| Compound | Symmetry | Case | Method | Result |
|---|---|---|---|---|
| AgCd2CCl | P4/mmm | +0.75% shear strain between [100] and [001] | r2SCAN | nearest-neighbor distance averaged over all atoms 2.432 Å; minimum first-shell coordination distance d_min of Ag 2.218 Å; d_max from Ag to its first coordination shell 2.218 Å |
| BiSbS3 | R3m, rhombohedral | under uniaxial strain of +3% in the [1-100] direction, other dimensions fixed | PBE+D3(BJ) | nearest-neighbor distance averaged over all atoms 2.738 Å; minimum first-shell coordination distance d_min of S 2.667 Å; d_max from S to its first coordination shell 2.986 Å |
| SnGeBi4S8 | - | two-dimensional (2D) nanosheet | PBEsol | nearest-neighbor distance averaged over all atoms 2.720 Å; separation of the outermost nuclei along the surface normal 9.834 Å; unit-cell parameter a 3.972 Å; lattice constant b 6.902 Å; average distance from the S site to its first coordination shell 2.823 Å |
| Pb2ZrTiO6 | I4mm | +2% biaxial strain in the (100) plane, other dimensions held | PBEsol | nearest-neighbor distance averaged over all atoms 2.053 Å; minimum first-shell coordination distance d_min of Ti 1.807 Å; d_max from Ti to its first coordination shell 2.274 Å |
| ZrWCB | R3m | +1.5% shear strain between [0001] and [1-100] | PBE | nearest-neighbor distance averaged over all atoms 2.239 Å; minimum first-shell coordination distance d_min of W 2.203 Å; d_max from W to its first coordination shell 2.252 Å |
| HfMo3N4 | P2/m | -3% biaxial strain in the (001) plane, other dimensions held | PBE | nearest-neighbor distance averaged over all atoms 2.155 Å; minimum first-shell coordination distance d_min of Mo 2.134 Å; d_max from Mo to its first coordination shell 2.187 Å |
| ZrSc2Ba | P-6m2, hexagonal | cell parameters taken from BaY2Zr | PBEsol | nearest-neighbor distance averaged over all atoms 3.259 Å; mean Sc-site bond distance (CN = 12) 3.565 Å |
| MoTaCN | P3m1, trigonal | +2.4% shear, axes [0001] and [1-100] | PBE | nearest-neighbor distance averaged over all atoms 2.184 Å; minimum first-shell coordination distance d_min of N 2.194 Å; d_max from N to its first coordination shell 2.301 Å |
| VHfO4 | Pc, monoclinic | biaxially strained by +2% in the (001) plane, cell otherwise fixed | PBEsol | nearest-neighbor distance averaged over all atoms 1.919 Å; minimum first-shell coordination distance d_min of V 1.834 Å; d_max from V to its first coordination shell 2.303 Å |
| Co2CuI6 | - | two-dimensional (2D) nanosheet | PBE | nearest-neighbor distance averaged over all atoms 2.628 Å; separation of the outermost nuclei along the surface normal 3.238 Å; unit-cell parameter a 3.906 Å; lattice constant b 20.44 Å; mean Co-site bond distance (CN = 6) 2.652 Å |
| SnSb2Te4 | - | sheet, +1.5% uniaxial strain in its plane, at right angles to a shortest lattice vector | PBEsol | nearest-neighbor distance averaged over all atoms 3.041 Å; separation of the outermost nuclei along the surface normal 10.95 Å; minimum first-shell coordination distance d_min of Te 2.982 Å; d_max from Te to its first coordination shell 3.163 Å; in-plane strain perpendicular to the loading direction -0.356 % |
| Hg-1223 (Cu3Ca2Ba2HgO8) | - | under uniaxial strain of +2.4% in the [100] direction, other dimensions fixed | PBEsol | nearest-neighbor distance averaged over all atoms 2.106 Å; minimum first-shell coordination distance d_min of Ca 2.462 Å; d_max from Ca to its first coordination shell 2.520 Å |
| Zr2HfBa3O9 | Cmm2, orthorhombic | cell parameters taken from Ba3HfTi2O9 | PBEsol | nearest-neighbor distance averaged over all atoms 2.179 Å; mean Zr-site bond distance (CN = 5) 2.021 Å |
| ZnSnN2 (zinc tin nitride) | P-6m2, hexagonal | under uniaxial strain of +2% in the [1-100] direction, other dimensions fixed | PBEsol | nearest-neighbor distance averaged over all atoms 2.115 Å; minimum first-shell coordination distance d_min of Zn 2.115 Å; d_max from Zn to its first coordination shell 2.243 Å |
| NaCoCl3 | Cmcm | +1.6% biaxial strain in the (001) plane, other dimensions held | PBEsol | nearest-neighbor distance averaged over all atoms 2.495 Å; minimum first-shell coordination distance d_min of Na 2.821 Å; d_max from Na to its first coordination shell 3.086 Å |
| InCd3 | Immm, orthorhombic | under uniaxial strain of +1.6% in the [100] direction, other dimensions fixed | PBEsol | nearest-neighbor distance averaged over all atoms 2.972 Å; minimum first-shell coordination distance d_min of In 2.972 Å; d_max from In to its first coordination shell 3.249 Å |
| Cu2Ca3O4Cl2 | I4/mmm, tetragonal | biaxially strained by +1% in the (001) plane, cell otherwise fixed | PBE | nearest-neighbor distance averaged over all atoms 2.268 Å; minimum first-shell coordination distance d_min of O 1.960 Å; d_max from O to its first coordination shell 1.960 Å |
| LaSi2 | P6/mmm | on the lattice of LaGa2 | PBEsol | nearest-neighbor distance averaged over all atoms 2.744 Å; mean Si-site bond distance (CN = 3) 2.467 Å |
| InGaZnO4 (IGZO) | R3m, rhombohedral | biaxially strained by +2.4% in the (0001) plane, cell otherwise fixed | PBE | nearest-neighbor distance averaged over all atoms 2.038 Å; minimum first-shell coordination distance d_min of In 2.251 Å; d_max from In to its first coordination shell 2.257 Å |
| MgZnTe2 | P3m1 | +2.4% biaxial strain in the (0001) plane, other dimensions held | PBEsol | nearest-neighbor distance averaged over all atoms 2.714 Å; minimum first-shell coordination distance d_min of Mg 2.781 Å; d_max from Mg to its first coordination shell 2.827 Å |
| VTiHf2O8 | Pm, monoclinic | biaxially strained by +2.25% in the (010) plane, cell otherwise fixed | PBEsol | nearest-neighbor distance averaged over all atoms 1.892 Å; minimum first-shell coordination distance d_min of Hf 1.936 Å; d_max from Hf to its first coordination shell 2.191 Å |
| NbMo2TiS8 | P3m1, trigonal | biaxially strained by +2% in the (0001) plane, cell otherwise fixed | PBE+D3(BJ) | nearest-neighbor distance averaged over all atoms 2.437 Å; minimum first-shell coordination distance d_min of S 2.419 Å; d_max from S to its first coordination shell 2.466 Å |
| CaPbTi2O6 | P4/mmm | on the lattice of SrPbTi2O6 | r2SCAN | nearest-neighbor distance averaged over all atoms 2.112 Å; mean Ca-site bond distance (CN = 12) 2.737 Å |
| cubic perovskite BZO | - | under uniaxial strain of +2.4% in the [111] direction, other dimensions fixed | LDA | nearest-neighbor distance averaged over all atoms 2.266 Å; minimum first-shell coordination distance d_min of Ba 2.942 Å; d_max from Ba to its first coordination shell 2.989 Å |